DFT results

crystal	space group	method	remark	result
magnesium cadmium selenide MgCdSe2	R3m, #160	r2SCAN+rVV10 and r2SCAN	signs depend on the cell's orientation	piezoelectric stress coefficient (e15) 0.12 C/m²; piezoelectric stress coefficient (e22) 0.19 C/m²; piezoelectric stress coefficient (e31) 0.13 C/m²; piezoelectric stress coefficient (e33) -0.29 C/m²
ScAsO3	R3m, #160	r2SCAN meta-GGA	signs depend on the cell's orientation	piezoelectric stress coefficient (e15) -0.64 C/m²; piezoelectric stress coefficient (e22) 0.43 C/m²; piezoelectric stress coefficient (e31) -0.48 C/m²; piezoelectric stress coefficient (e33) -0.31 C/m²
Ti3V2W(PO4)6	R3, #146	r2SCAN+U and HSE06	signs depend on the cell's orientation	piezoelectric stress coefficient (e11) 0.04 C/m²; piezoelectric stress coefficient (e14) 0.05 C/m²; piezoelectric stress coefficient (e15) 0.03 C/m²; piezoelectric stress coefficient (e22) 0.00 C/m²; piezoelectric stress coefficient (e31) 0.01 C/m²; piezoelectric stress coefficient (e33) 0.09 C/m²
BaLaNiNbO6	P1, #1	r2SCAN+U and HSE06	signs depend on the cell's orientation	piezoelectric stress coefficient (e11) -0.88 C/m²; piezoelectric stress coefficient (e12) 0.34 C/m²; piezoelectric stress coefficient (e13) -0.45 C/m²; piezoelectric stress coefficient (e14) -0.01 C/m²; piezoelectric stress coefficient (e15) -0.25 C/m²; piezoelectric stress coefficient (e16) 0.09 C/m²